Compound	Symmetry	System	Method	Remark	Result
CsCl-type CaTl	Pm-3m	-	r2SCAN+D4	-	density of states within about 0.4 eV of the Fermi level 0.455 states/eV per atom
CsBa	Pm-3m, no. 221	-	DFT-LDA	-	density of states within about 0.4 eV of the Fermi level 1.689 states/eV per atom; energy of mixing from Ba and Cs in the Im-3m structure 232.4 meV/atom
RuNbO4	Cmmm	neutral O vacancy (next to 1 Nb and 2 Ru), 24-atom cell	GGA-PBE	-	density of states within about 0.4 eV of the Fermi level 0.555 states/eV per atom
NbWSe4	P-6m2, no. 187	-	r²SCAN	-	density of states within about 0.4 eV of the Fermi level 0.395 states/eV per atom
Zr3Co2Ni2Si5	Pmm2	Ru substituting for Co (next to 6 Si and 2 Zr), 1 in 4	GGA-PBE	doubtful: the average over energy may be far from the value at the Fermi level itself, and can even change the other way	density of states within about 0.4 eV of the Fermi level 0.380 states/eV per atom
Si4CGe3	R3m, no. 160	neutral germanium-on-silicon antisite (Ge_{Si}) (site 3 of 4), 32-atom host supercell	GFN1-xTB (tight binding)	-	density of states within about 0.4 eV of the Fermi level 0.089 states/eV per atom
Fe7Ni	Cmmm, no. 65	neutral iron-site vacancy (V_{Fe}) (site 4 of 4), 32-atom host supercell	GGA-PBEsol	-	density of states within about 0.4 eV of the Fermi level 1.055 states/eV per atom; spin polarisation near the Fermi level -10.19 %; net spin moment of the cell 67.23 μB; largest spin moment on one atom 2.502 μB
YCI	-	neutral yttrium-site vacancy (V_{Y}) in a sheet, 24-atom host supercell	r²SCAN	-	density of states within about 0.4 eV of the Fermi level 0.204 states/eV per atom
PdSe	P63/mmc, no. 194	(11-20)-oriented surface, 5.7 Å thick	GGA-PBEsol	-	density of states within about 0.4 eV of the Fermi level 0.572 states/eV per atom
CaPbSn2	P2/m	neutral Sn vacancy (site 1 of 4), 24-atom cell	GGA-PBE	doubtful	density of states within about 0.4 eV of the Fermi level 0.504 states/eV per atom
TiNb4CN4	C2/m, no. 12	neutral niobium-site vacancy (V_{Nb}) (next to 2 C and 4 N), 30-atom host supercell	GGA-PBEsol	-	density of states within about 0.4 eV of the Fermi level 0.383 states/eV per atom
NbWAl6	P4/mmm, no. 123	neutral aluminum-site vacancy (V_{Al}) (next to 8 Al, 2 Nb and 2 W), 32-atom host supercell	DFT-LDA	-	density of states within about 0.4 eV of the Fermi level 0.293 states/eV per atom